Computed values

The point defect Pt_Si in Ta2Si (I4/mcm) (1 in 8) was studied in BLYP, where its electronic density of states near the Fermi level (within about 0.4 eV) equals 0.614 states/eV per atom. The point defect Li_Ag (13-fold site) in BaMg2Ag4Zn (R-3m) (1 in 16) was studied in r2SCAN meta-GGA, where its electronic density of states near the Fermi level (within about 0.4 eV) equals 0.422 states/eV per atom. The neutral point defect Al_Ti in TiRuNiAl (F-43m) (32-atom cell) was studied in BLYP, where its electronic density of states near the Fermi level (within about 0.4 eV) equals 0.649 states/eV per atom. Within r2SCAN meta-GGA, the neutral point defect V_Hf (site 3 of 3) in Hf3ZrSb2As2 (P3m1) (32-atom cell) is found to have an electronic density of states near the Fermi level (within about 0.4 eV) of 0.399 states/eV per atom. Within r2SCAN meta-GGA, the point defect Zn_Fe in B2 CoFe (Pm-3m) (1 in 16) is found to have an electronic density of states near the Fermi level (within about 0.4 eV) of 0.312 states/eV per atom, a near-E_F spin polarization of -13.17 %, a total spin moment per cell of 72.78 μ_B and a maximum site-projected spin moment of 3.091 μ_B. Within optB88-vdW, delta′-Ti2N (I41/amd) is found to have an electronic density of states near the Fermi level (within about 0.4 eV) of 0.522 states/eV per atom. The point defect W_Ti (next to 8 Ga and 4 Ti) in Ti3Ga5 (Pmmm) (1 in 12) was studied in HSE06 hybrid DFT, where its electronic density of states near the Fermi level (within about 0.4 eV) equals 0.315 states/eV per atom. Within HSE06 hybrid DFT, a neutral Ir vacancy (site 2 of 4) in ZrTa2Ir9 (P4/mmm) (24-atom cell) is found to have an electronic density of states near the Fermi level (within about 0.4 eV) of 0.424 states/eV per atom. The neutral point defect V_N (site 4 of 4) in Ta3Nb2CN4 (P3m1) (40-atom cell) was studied in rSCAN, where its electronic density of states near the Fermi level (within about 0.4 eV) equals 0.253 states/eV per atom. Within GGA-PBEsol, AlB2-type HfB2 (P6/mmm) is found to have an electronic density of states near the Fermi level (within about 0.4 eV) of 0.089 states/eV per atom. Sr2MgPd3Ge4 (P-4m2) was studied in HISS, where its electronic density of states near the Fermi level (within about 0.4 eV) equals 0.375 states/eV per atom. The neutral point defect V_Ir (10-fold site) in TiIrGe (P-62c) (36-atom cell) was studied in GGA-PBEsol, where its electronic density of states near the Fermi level (within about 0.4 eV) equals 0.490 states/eV per atom. Li substituting for Cu in Ba3Au4Cu2 (C2/m) (1 in 6) was studied in HSE12s, where its electronic density of states near the Fermi level (within about 0.4 eV) equals 0.368 states/eV per atom. La2Ru3Ni (R-3m) was studied in HSEsol, where its electronic density of states near the Fermi level (within about 0.4 eV) equals 0.494 states/eV per atom. Within vdW-DF-cx, the point defect Zr_Hf in HfMoN (P4/nmm) (12.5% Zr) is found to have an electronic density of states near the Fermi level (within about 0.4 eV) of 0.413 states/eV per atom. Within HSE12s, Cu3Al (P3m1) is found to have an electronic density of states near the Fermi level (within about 0.4 eV) of 0.243 states/eV per atom.